First-principles data

Within DFT-LDA, In₂Sc₄Y₂PN (space group I4/mmm) is found to have an atomic volume of 20.7 Å3/atom.